{"compound": "C12H12F3NO3S", "space_group": "P1", "method": "r²SCAN+rVV10", "bulk modulus [GPa]": 13}
{"compound": "W2CoRh5", "space_group": "#38", "method": "DFT (r2SCAN)", "bulk modulus [GPa]": 295}
{"compound": "Zr5TaC6", "space_group": "#12", "method": "DFT (r2SCAN)", "bulk modulus [GPa]": 248}
{"compound": "Pd9InAl2", "space_group": "#123", "method": "DFT (r2SCAN)", "bulk modulus [GPa]": 174}